DFT results

* Zn₂Si [Fm-3m, cubic], -1% (001) biaxial strain: LDA electronic density of states near the Fermi level (within about 0.2 eV) 0.216 states/eV per atom, mean Fermi velocity ⟨v_F⟩ 10.17 10⁵ m/s, E(ε) − E(0) 0.986 meV atom⁻¹, mean in-plane normal stress in the tension-positive convention -0.875 GPa
* PdAgC₂ [P6₃/mmc, hexagonal]: HSE06 C33 430.2 GPa, C44 28.02 GPa, isotropic Poisson ratio (VRH) 0.386, polycrystalline P-wave velocity 5.209 km s⁻¹, isotropic aggregate V_S 2.248 km s⁻¹, θ_D from elastic constants 325.9 K
* orthorhombic bismuth metasilicate [Cmc2₁, orthorhombic], uniaxial strain ∥ [100]: -3%: PBEsol lowest optical phonon frequency at Γ (imaginary shown as negative) 62.78 cm⁻¹, one-third of the trace of the high-frequency dielectric tensor 5.078, mean long-wavelength refractive index 2.253
* Na4Ag2Br5Cl [Cmmm]: r2SCAN+D3(BJ)-ATM (remark: doubtful: it includes the strain energy of another functional's geometry) mixing enthalpy with respect to I4/mmm Na₂AgCl₃ and I4/mmm Na₂AgBr₃ 9.318 meV atom⁻¹
* NaYAs₂O₇ [C2, monoclinic]: PBEsol one-third of the trace of the high-frequency dielectric tensor 3.126, mean long-wavelength refractive index 1.768
* GaAl₂B₂N₅ [R3m, rhombohedral]: LDA m_e* 0.41 mₑ
* Hg2TeS [P-4m2]: SOGGA11 atomic volume 33.6 Å3/atom
* InAlN2 [R-3m], at 7.5 GPa: r2SCAN volume change -3.073 %
* Al₂Si₂S₃O₃ [P1, triclinic]: r2SCAN formation energy -1.81 eV per atom
* Cu₃AlS₄ [I-42m, tetragonal]: PBEsol+DMFT largest screened d-shell local moment in the paramagnetic phase 0.037 μB, maximum instantaneous local moment of a d shell 0.486 μB, mass enhancement factor 1.032
* zirconium diantimonide (ZrSb₂) [I4/mcm, tetragonal]: HSE06 electronic density of states near the Fermi level (within about 0.2 eV) 0.152 states/eV per atom
* NaAgSe [F-43m, cubic]: PET-OMat-S (machine-learned potential) G_VRH 15.00 GPa, Hill-averaged Young's modulus 39.59 GPa, C11 55.30 GPa, C12 27.19 GPa, C44 15.67 GPa, isotropic Poisson ratio (VRH) 0.320
* gamma′-Ni3Al [Pm-3m], +1.6% biaxial strain in the (001) plane: r2SCAN lowest optical phonon frequency at Γ (imaginary shown as negative) 207.1 cm⁻¹
* In₃GaP₂As₂ [Amm2, orthorhombic], +1.12% shear deformation between [100] and [010]: GW (G0W0@HSE06) calculated minimum direct band gap 0.966 eV
* Sr₂ZnCd₃Al₂Si₂ [C2, monoclinic]: optB88-vdW electronic density of states near the Fermi level (within about 0.4 eV) 0.253 states/eV per atom
* Pb₂BiNbO₆ [C2/m, monoclinic]: PBEsol (remark: without LO-TO splitting) highest Γ-point phonon frequency 719 cm⁻¹